With DFT (r2SCAN), we obtain for the tetragonal In5Ti2Zr(100) surface (I4/mmm, tetragonal) (d_slab = 8.5 Å) a surface energy of 1.3 J/m2.
Calculations on the hexagonal potassium chromite(11-20) surface (P63/mmc, hexagonal) (d_slab = 7.6 Å) with r2SCAN+rVV10 (remark: not the ground state) yield a highest spin moment of any atom of 2.623 μB.
Calculations on Sb substituting for Si (next to 2 Ag and 1 Si) in Y3Ag2Si4 (C2/m) (1 in 12) with DFT (LDA) yield a mean density of states in a window of roughly ±0.4 eV centred on E_F of 0.379 states/eV per atom.
With HISS, we obtain for a Cl-on-O substitution (ClO) (next to 2 Bi and 2 In) in monoclinic BiIn2O5 (C2/c, monoclinic) (1 out of 20) (remark: doubtful: the average over energy may be far from the value at the Fermi level itself, and can even change the other way) a mean density of states in a window of roughly ±0.4 eV centred on E_F of 0.068 states/eV per atom.
Calculations on a 2D sheet of orthorhombic platinum disulphide (Pbca, orthorhombic) (1L) with HSE06+BSE yield a binding energy of the lowest Q = 0 exciton of 0.894 eV and a lowest bright exciton energy of 2.152 eV.
Calculations on a neutral O monovacancy (VO) (site 4 of 8) in rhombohedral Al10MgO16 (R3m, rhombohedral) (27-atom simulation cell, with respect to the elemental phases) with MACE-MPA-0 (machine-learned potential) yield a formation enthalpy of 7.7 eV.
With SG4, we obtain for a Te-on-Se substitution (TeSe) (site 2 of 2) in monoclinic CdCu2SSe3Sn (Cm, monoclinic) (1 out of 12) (remark: doubtful: it includes the strain energy of another functional's geometry) a substitutional energy of 0.5 eV.
With hybrid DFT (HSE06), we obtain for the tetragonal La2O5Te2Zr2(101) surface (I4/mmm, tetragonal) (d_slab = 4.1 Å) a theoretical band gap of 1.4 eV.
With DFT (r2SCAN), we obtain for a Li-on-Ta substitution (LiTa) in tetragonal MoNTa (P4/nmm, tetragonal) (1 out of 8) a mean density of states in a window of roughly ±0.4 eV centred on E_F of 0.309 states/eV per atom.
With SevenNet-0 (machine-learned potential), we obtain for tetragonal CoFeTa4 (I422, tetragonal) a Hill-averaged shear modulus G_H of 44.52 GPa, a VRH-averaged elastic modulus E of 125.4 GPa, an elastic stiffness constant C11 of 275.7 GPa, an elastic stiffness constant C12 of 207.5 GPa, an elastic stiffness constant C13 of 194.7 GPa and an elastic stiffness constant C33 of 311.7 GPa.
Calculations on triclinic ordered Cd0.5Hg0.5VO3 (P1, triclinic) with rev-vdW-DF2 yield a B_0 of 50 GPa.
Calculations on a P-on-N substitution (PN) (6-fold site) in trigonal HfN2Zn (P3m1, trigonal) (1 out of 18) with HISS yield a theoretical maximum bandgap in the neighbourhood of the Fermi energy of 3.391 eV and a theoretical occupied-unoccupied gap of 3.391 eV.
Calculations on a neutral Mo antisite on the W site (MoW) in orthorhombic ordered CrW0.5Mo0.5C2 (Pmm2, orthorhombic) (cell size N_atoms = 32) with DFT (PBEsol) yield a mean density of states in a window of roughly ±0.4 eV centred on E_F of 0.294 states/eV per atom.
Calculations on a S-on-P substitution (SP) in skutterudite P12Ru4Y (1 out of 24) with MACE-MPA-0 (machine-learned potential) yield a substitutional energy of 0.2 eV.
With DD-r2SCANH, we obtain for orthorhombic ordered In0.375Ga0.625P0.625As0.375 (Pmm2, orthorhombic) a theoretical maximum bandgap in the neighbourhood of the Fermi energy of 1.444 eV and a theoretical occupied-unoccupied gap of 1.444 eV.
With PET-OMat-S (machine-learned potential), we obtain for tetragonal Au8Ge (I4/mmm, tetragonal) a ΔE_f of 0.0 eV atom⁻¹.
Calculations on a neutral Br antisite on the P site (BrP) in monoclinic AsBr2Ca4P (P2/m, monoclinic) (cell size N_atoms = 32) with DFT (r2SCAN) yield an average outward relaxation of the first-neighbor shell around the defect of 0.233 angstrom and a displacement d_max of the most displaced host atom of 0.238 angstrom.
With DFT (PBEsol), we obtain for tetragonal CdLi2S4Si (I-4, tetragonal) a volume per atom of 20 Å³/atom.
With SevenNet-l3i5 (machine-learned potential), we obtain for Pd substituting for Mn (next to 6 Al and 6 Mn) in gamma2-Mn5Al8 (R3m) (1 in 10) a substitutional energy of -0.4 eV.
Calculations on the (010) surface of Zn5S2SeTe2 (Cm) (6.0 Å film) with DFT (r2SCAN) yield a VBM depth below vacuum of 5.8 eV.
Calculations on an Au-on-Ni substitution (AuNi) in cubic dinickel orthosilicate (Fd-3m, cubic) (1 out of 16) with B3PW91 (remark: doubtful: the moment doesn't fit the electron count, so bands are partly filled on this k-mesh) yield a theoretical maximum bandgap in the neighbourhood of the Fermi energy of 2.478 eV, a theoretical occupied-unoccupied gap of 0.000 eV, a net magnetic moment of the simulation cell (spin only) of 29.75 μB and a highest spin moment of any atom of 1.693 μB.
Calculations on orthorhombic NiSiTi (Pnma, orthorhombic) with HISS yield a mean density of states in a window of roughly ±0.4 eV centred on E_F of 0.197 states/eV per atom.
With MACE-MPA-0 (machine-learned potential), we obtain for Ti substituting for Sc in ScZrRuIn (P4mm) (1 in 8) a substitutional energy of 0.5 eV.
With DFT (r2SCAN), we obtain for Bi3TeSe3 (P21/m) a volume per atom of 33 Å³/atom.
Calculations on the trigonal AlCu2FeO4(11-20) surface (P-3m1, trigonal) (d_slab = 7.0 Å) with BEEF-vdW (remark: doubtful: it includes the strain energy of another functional's geometry) yield a surface energy of 0.9 J/m2.
Calculations on MgYAu2 (Fm-3m) with r2SCAN+rVV10 yield a mean density of states in a window of roughly ±0.4 eV centred on E_F of 0.492 states/eV per atom.
With DFT (r2SCAN), we obtain for LaPdAuGe2 (P4/nmm) a theoretical band gap of 0.0 eV.
With DFT (PBEsol), we obtain for orthorhombic ordered Hf0.5Zr2.5CP (Amm2, orthorhombic) a volume per atom of 16 Å³/atom.
With DFT (r2SCAN), we obtain for tetragonal Au4Fe (I4/mmm, tetragonal) a theoretical band gap of 0.0 eV.
With PET-OMat-S (machine-learned potential), we obtain for a neutral Pd interstitial (Pd_i) in hexagonal GaLaPd (P-6m2, hexagonal) (36-atom simulation cell, with respect to the elemental phases) a formation enthalpy of 0.2 eV.
With MACE-MPA-0 (machine-learned potential), we obtain for orthorhombic In2Ti (Cmmm, orthorhombic) (remark: without LO-TO splitting) a highest Γ-point phonon frequency of 185 cm-1.
With DFT (r2SCAN), we obtain for a Na-on-Ca substitution (NaCa) (16-fold site) in monoclinic Ca3PdZn8 (C2/m, monoclinic) (1 out of 9) a mean density of states in a window of roughly ±0.4 eV centred on E_F of 0.386 states/eV per atom.